Computed values

According to LAK + Landauer transport, Ru on the Ni site at the (110) twin boundary in MnP-type NiSi (1.47 solute atoms per nm²) (remark: the same calculation in r2SCAN missed its lab check on pure metals' clean boundaries; may not be converged) has an impurity-induced excess boundary resistance (resistance × area) of 0.26 fΩ m², an AR of 1.45 fΩ m², a 1 − T̄ (T̄ = mean electron transmission probability) of 46.5 % and a specific Landauer conductance (per unit area) of 0.3206 ×10¹⁵ S/m².